Calculated properties

Formula  Symmetry  System  Method  Remark  Result
triclinic Ge4Se3S  P-1, no. 2  Cr_Ge, an ordered alloy, on the 2i site with 1 S + 2 Se neighbours at a mean 2.53 Å, with the pure elements as reservoirs  r²SCAN+rVV10 with HSE06 band edges  not checked against measurements  energy of defect formation with the Fermi level at the gap centre -0.32 eV; stable charge state q at midgap E_F 0.00 e
triclinic Ge4SeS3  P-1, no. 2  P_S, an ordered alloy, on the 2i site with 3 Ge neighbours at a mean 2.44 Å, with the pure elements as reservoirs  rev-vdW-DF2 with HSE06 band edges  not checked against measurements  energy of defect formation with the Fermi level at the gap centre 0.94 eV; stable charge state q at midgap E_F -1 e
orthorhombic Si2CN4  Aea2, no. 41  Fe_C, with the pure elements as reservoirs  HSE  a hybrid suits this metal reservoir poorly; not checked against measurements  energy of defect formation with the Fermi level at the gap centre 4.02 eV; stable charge state q at midgap E_F 0.00 e; E_f(q = +1, E_F = E_VBM) 2.91 eV; E_f(q = 0, E_F = E_VBM) 4.02 eV; E_f(q = -1, E_F = E_VBM) 6.92 eV; E_f(q = -3, E_F = E_VBM) 15.78 eV
rhombohedral LaAlO3  R-3c  Ag on Al's site, with the pure elements as reservoirs  rev-vdW-DF2 with HSE06 band edges  not checked against measurements  energy of defect formation with the Fermi level at the gap centre 10.17 eV; stable charge state q at midgap E_F -1 e
cubic Al3InP4  P-43m, no. 215  W_Al, an ordered alloy, with the pure elements as reservoirs  HSE  a hybrid suits this metal reservoir poorly; not checked against measurements  energy of defect formation with the Fermi level at the gap centre 3.60 eV; stable charge state q at midgap E_F 1 e; E_f(q = +2, E_F = E_VBM) 2.19 eV; E_f(q = +1, E_F = E_VBM) 2.40 eV; E_f(q = 0, E_F = E_VBM) 3.83 eV; E_f(q = -1, E_F = E_VBM) 5.94 eV
rhombohedral Bi2Se3  -  Cu_i, with the pure elements as reservoirs  rev-vdW-DF2 with HSE06 band edges  a lower state may be missing; not checked against measurements  energy of defect formation with the Fermi level at the gap centre 0.21 eV; stable charge state q at midgap E_F 1 e
α-Bi2Te3  -  Co_Bi, with the pure elements as reservoirs  rev-vdW-DF2 with HSE06 band edges  not checked against measurements  energy of defect formation with the Fermi level at the gap centre 1.50 eV; stable charge state q at midgap E_F 0.00 e
zircon (ZrSiO4)  -  Nb_Zr, with the pure elements as reservoirs  HSE  a hybrid suits this metal reservoir poorly; not checked against measurements  energy of defect formation with the Fermi level at the gap centre 3.12 eV; stable charge state q at midgap E_F 1 e; E_f(q = +1, E_F = E_VBM) -0.11 eV; E_f(q = 0, E_F = E_VBM) 3.65 eV
orthorhombic ZnMgO2  Pmc21, no. 26  B_i, an ordered alloy, with the pure elements as reservoirs  HSE  a lower state may be missing; not checked against measurements  energy of defect formation with the Fermi level at the gap centre -0.23 eV; stable charge state q at midgap E_F 3 e; E_f(q = +3, E_F = E_VBM) -6.03 eV; E_f(q = +1, E_F = E_VBM) -0.44 eV
InAlP2  P-4m2  Pt on In's site, with the pure elements as reservoirs  r²SCAN with HSE06 band edges  not checked against measurements  energy of defect formation with the Fermi level at the gap centre 1.66 eV; stable charge state q at midgap E_F -1 e
tetragonal Al2SbAs  P-4m2, no. 115  Zn_i, an ordered alloy, with the pure elements as reservoirs  r²SCAN+rVV10 with HSE06 band edges  a lower state may be missing; not checked against measurements  energy of defect formation with the Fermi level at the gap centre 1.68 eV; stable charge state q at midgap E_F 1 e
cubic TiSrO3  Pm-3m, no. 221  Pd_Sr, with the pure elements as reservoirs  HSE  a hybrid suits this metal reservoir poorly; not checked against measurements  energy of defect formation with the Fermi level at the gap centre 6.85 eV; stable charge state q at midgap E_F 0.00 e; E_f(q = +2, E_F = E_VBM) 4.79 eV; E_f(q = +1, E_F = E_VBM) 5.74 eV; E_f(q = 0, E_F = E_VBM) 6.85 eV; E_f(q = -1, E_F = E_VBM) 9.59 eV